a rutile TiO2 supercell (8 formula units) with 1 Zr substituting for Ti (epitaxial (001) film, +2% in-plane biaxial strain, P1 symmetry) was studied in DFT (PBEsol) (remark: not checked against measurements), where its strain energy relative to the stress-free cell equals 23.5 meV per formula unit and its mean in-plane stress (positive if tensile) equals 5.4 GPa. Within ωB97M-V//r²SCAN+rVV10, Al(NMe2)3 adsorbed on bare α-Al2O3(0001) (non-dissociative adsorption, θ = 0.73 nm⁻²) (remark: not checked against measurements; partly dissociated, with a bond stretched by over 18%; counts from the monomer, though the vapour can be largely dimers) is found to have an adsorption energy (negative if bound) of -6.66 eV. The etch step (*Ge)(*Si)SiCl2 + HCl(g) → (*Si)SiCl3 + *GeH (HCl breaking the Si-Ge back bond; once the site has reacted with 1 Cl2) on Si0.5Ge0.5(100)(2×1) with one Cl per dimer atom (1.22 nm² slab cell) was studied in HSE06-D3(BJ)//r²SCAN+rVV10 with a ωB97M-V cluster correction (remark: r2SCAN+rVV10 missed its lab check on barriers; a lower path may exist; includes the strain of a crowded layer; one random arrangement of the alloy; other bonds change too), where its reverse barrier equals 1.54 eV. a proton bonded to O at the 180° domain wall on (100) in polar orthorhombic (Pca2₁) Hf0.5Zr0.5O2 (unreversed tetragonal mode, in-register polar layers, c-layered cations, q = +1, O site (CN = 4) at nonpolar parent position (0.25, 0.25, 0.25), A_DW = 51 Å² per defect, DW motion via intra-tetrahedral O displacement) was studied in LDA on r²SCAN+rVV10 geometries (remark: not checked against measurements; depends on the cell's width), where its barrier for the same area of wall without the defect equals 0.293 eV. the gas-phase dissociation YH(NHMe)2⁻ → Y(NHMe)2⁻ + H was studied in ωB97M-V//ωB97X-D3(BJ) (remark: not checked against measurements), where its dissociation energy at 0 K equals 2.66 eV. Within rev-vdW-DF2, an ordered monolayer of the phosphonic acid C8H19O3P (R-PO(OH)2 → RPO3* + H2, R = octyl) on bare W(110) surface (areal density 4.04 nm⁻², 2-molecule supercell) (remark: this kind of calculation missed its lab check; such changes were mostly too negative) is found to have a change in work function on coating of -1.68 eV. Within ωB97M-V//ωB97X-D3(BJ), gaseous P(NMe2)2⁺ (cation of: bis(dimethylamido)phosphorus) is found to have a ground-state spin multiplicity of 1. the NH2⁻ + ReO fragmentation channel in DEA to gaseous ReO(NH2) was studied in r²SCAN-D4//ωB97X-D3(BJ) (remark: not checked against measurements; a ground state's spin is unsure; lacks the spin-orbit correction), where its thermochemical threshold energy at 0 K equals 3.78 eV. the (110) facet of IrAl, Al/Ir-terminated, with adsorbed CHC (slab cell with a surface area of 1.02 nm²) was studied in optB88-vdW//rev-vdW-DF2 (remark: not checked against measurements), where its mean formation energy per adsorbate (1.0 per nm², against CH4(g) and H2(g)) equals 2.96 eV, its mean formation energy per adsorbate (2.0 per nm², against CH4(g) and H2(g)) equals 3.02 eV, its mean formation energy per adsorbate (2.9 per nm², against CH4(g) and H2(g)) equals 3.07 eV, its mean formation energy per adsorbate (3.9 per nm², against CH4(g) and H2(g)) equals 3.18 eV, its mean formation energy per adsorbate (4.9 per nm², against CH4(g) and H2(g)) equals 3.22 eV and its mean formation energy per adsorbate (5.9 per nm², against CH4(g) and H2(g)) equals 3.25 eV. Within DFT (r2SCAN), an In atom (bonded to 6 O; 3.51 Å from the defect) at interstitial H (charge +1; as a hydroxyl; nearest metals In at 2.6 Å, In at 2.6 Å, In at 2.9 Å, In at 3.0 Å and In at 3.2 Å) in amorphous In2O3 (remark: such values missed their lab check, which had only other elements; a learned potential made the glass) is found to have a quadrupole coupling C_Q of ¹¹⁵In of -135 MHz and a field-gradient asymmetry η of 0.21. Within TASK, CrB-type YSi in Cmcm (remark: not checked against measurements) is found to have a product ρλ of resistivity and mean free path (constant mean free path, along a) of 64.4 ×10⁻¹⁶ Ω m², a product ρλ of resistivity and mean free path (constant mean free path, along b) of 35.4 ×10⁻¹⁶ Ω m², a product ρλ of resistivity and mean free path (constant mean free path, along c) of 8.27 ×10⁻¹⁶ Ω m² and a product ρλ of resistivity and mean free path (constant mean free path, averaged over directions) of 18.2 ×10⁻¹⁶ Ω m². The band of the bend of SiH bonded to three Si (4 modes per cell) at the reacting site before the step Si-H* + MoO2Cl2 → Si-MoO2Cl* + HCl on (2×1)-reconstructed Si(100) surface with each dimer atom capped by a single H (1.2 nm² per periodic cell) was studied in DFT (PBEsol) (remark: not checked against measurements), where its infrared intensity (per cell, field normal to the surface) equals 0.3 km/mol. gaseous GaMe(iBu)⁺ (singlet, cation of: isobutyl(methyl)gallium) was studied in ωB97X-D3(BJ), where its shortest Ga-C distance (center to ligand) equals 1.911 Å, its longest Ga-C distance (center to ligand) equals 1.927 Å and its C-Ga-C angle equals 179 degrees. The O atom (of those within 4 Å) whose 1s level changes most at an O vacancy holding two H (charge 0) in amorphous InGaZnO4 (cooled at 270 K/ps) was studied in DFT (r2SCAN) (remark: such values missed their lab check; a learned potential made the glass; some sites include a lasting rearrangement of the glass), where its size of the quadrupole coupling C_Q of ¹⁷O (mean over 8 sites) equals 3.75 MHz, its size of the quadrupole coupling C_Q of ¹⁷O (lowest of 8 sites) equals 0.87 MHz, its size of the quadrupole coupling C_Q of ¹⁷O (highest of 8 sites) equals 6.80 MHz and its scatter (1σ) of the size of the quadrupole coupling C_Q of ¹⁷O (over 8 sites) equals 2.19 MHz. Within r²SCAN+rVV10//rev-vdW-DF2, the reaction NO* → N* + O* on Si-terminated C49-TiSi2(021) (axes a < c < b) (remark: the same calculation in rev-vdW-DF2 missed its lab check; the surface itself rearranges) is found to have an activation barrier from the adsorbed reactant of 0.11 eV. The band of the Mo-O stretch of O bonded to two Hf and Mo (one mode per cell) at the reacting site after the step MoO2Cl2 → MoO2Cl* + Cl* on bare (-111) surface of monoclinic HfO2 (1.3 nm² per periodic cell) was studied in DFT (PBEsol) (remark: not checked against measurements; the product may have lower forms), where its infrared intensity (per cell, field normal to the surface) equals 37 km/mol. Rh interstitial in a-W36Si14N50 (relaxed from the largest voids, site-averaged) was studied in DFT (r2SCAN) (remark: a learned potential made the glass), where its Bader charge of Rh (at the easiest hop's saddle) equals 0.01 e, its Bader volume of Rh (at the easiest hop's saddle) equals 18.5 Å³, its magnetic moment of Rh (at the easiest hop's saddle) equals 0.1 μB and its distance from Rh to its nearest atom (at the easiest hop's saddle) equals 2.07 Å. a 6-atom Sb cluster on monolayer MoS2 (unreacted with the surface) was studied in rev-vdW-DF2 (remark: the same calculation in r2SCAN+rVV10 missed its lab check; the flat form isn't level), where its energy of the heaped or upright form less the flat-lying form equals -1.61 eV. Within rev-vdW-DF2, BO adsorbed on Ir(111) is found to have a shortest bond from adsorbate B to surface Ir of 2.23 Å and a B-O bond length within the adsorbate of 1.25 Å. Within DFT (r2SCAN), a Ga atom (neighbours O at 1.84, 1.85 and 1.92 Å; H at 1.58 Å; nearest metal Zn at 3.00 Å; 1.58 Å from the defect) at interstitial H (charge -1; as H on metal; nearest metals Ga at 1.6 Å, Zn at 2.1 Å, Ga at 2.7 Å, Ga at 3.1 Å and Ga at 3.2 Å) in amorphous In-Ga-Zn oxide (In:Ga:Zn = 1:2:1) (remark: not checked against measurements; a learned potential made the glass; usually not the lowest form at this charge; includes a lasting rearrangement of the glass; without the cell's charged background, about 0.2 eV higher per unit of positive charge; with the core hole its sign may differ) is found to have an initial-state Ga 1s binding-energy shift (relative to its element's mean in the defect-free film) of -0.42 eV and an initial-state Ga 1s binding-energy shift (relative to the same atom without the defect) of -0.39 eV. Within r²SCAN+rVV10//rev-vdW-DF2, surface decomposition of CH3CH2CH2CH3* to CH3CH2CH2CH2* + H* on the Si termination of tetragonal-phase WSi2(112) (remark: not checked against measurements) is found to have a reaction energy (each species adsorbed separately) of -1.05 eV. An In atom (bonded to 5 O and 1 H; to 5 O without the defect; 2.44 Å from the defect) at interstitial H (charge -1; as H on metal; nearest metals Ga at 1.6 Å, In at 2.4 Å, Zn at 2.9 Å, Ga at 2.9 Å and Ga at 3.0 Å) in In-Ga-Zn oxide (amorphous, 1:3:6 metal atomic ratio) was studied in DFT (r2SCAN) (remark: such values missed their lab check, which had only other elements; a learned potential made the glass; usually not the lowest form at this charge), where its quadrupole coupling C_Q of ¹¹⁵In equals 302 MHz and its field-gradient asymmetry η equals 0.41. the gas-phase dissociation B(CH2tBu)Cl2⁻ → BCl2⁻ + CH2tBu was studied in ωB97M-V//ωB97X-D3(BJ) (remark: not checked against measurements), where its dissociation energy at 0 K equals 3.14 eV. the gas-phase dissociation NbO(NH2)2⁺ → Nb(NH2)2⁺ + O was studied in ωB97M-V//ωB97X-D3(BJ) (remark: not checked against measurements), where its dissociation energy at 0 K equals 7.02 eV.